DFT results

Q: What does r2SCAN+rVV10 give for Cs5CuPoO2 (P4/mmm)?
A: The field gradient Vzz (O) is 5.70 ×10²¹ V/m², the field gradient's asymmetry (O) is 0.00, the quadrupole coupling size (O) is 3.53 MHz and the highest NQR line (O) is 1.06 MHz.

Q: What does r2SCAN give for Ca6Ge2NF (Fm-3m)?
A: The field gradient Vzz (F) is 0.00 ×10²¹ V/m².

Q: What does r2SCAN give for Ba3Y2ReO9 (P-3m1)?
A: The field gradient Vzz (Y) is -0.58 ×10²¹ V/m², the field gradient's asymmetry (Y) is 0.00, the field gradient Vzz (Re) is -20.7 ×10²¹ V/m², the field gradient's asymmetry (Re) is 0.00, the quadrupole coupling size (Re) is 971 MHz and the highest NQR line (Re) is 291 MHz.

Task: estimate the r2SCAN result for Nb7Ru (I4/mmm).
Answer: field gradient Vzz (Ru) 1.87 ×10²¹ V/m², field gradient's asymmetry (Ru) 0.00, quadrupole coupling size (Ru) 20.8 MHz and highest NQR line (Ru) 6.23 MHz